First-principles data

## orthorhombic Mg(OH)F [Pnma, No. 62]
r2SCAN results
E_form: -2.62 eV atom⁻¹

## hexagonal Hf2Zr3CSb3 [P6_3/mcm, No. 193]
r2SCAN results
atomic volume: 19.6 Å³ per atom